We ran r²SCAN+rVV10 with HSE06 band edges on Ag(001) on Mg2SiO4(100) and found that its electron barrier is 3.43 eV.
We ran r²SCAN with HSE06 band edges on PdZn on AlGaAs2(001) (remark: this method failed its lab check) and found that its electron barrier is 0.95 eV and its hole barrier is 0.79 eV.
We ran r²SCAN+rVV10 with HSE06 band edges on a MgB2(0001) (P6/mmm) contact to MnF2(100) (P42/mnm) (remark: this method failed a lab check: a barrier's change between two metals on one substrate) and found that its electron barrier is 1.00 eV and its hole barrier is 3.82 eV.
When Fm-3m VH2(111) on 6H SiC(10-10) is calculated with r²SCAN+rVV10 with HSE06 band edges (remark: this method failed a lab check: a barrier's change between two metals on one substrate), the electron barrier is 1.24 eV and the hole barrier is 1.68 eV.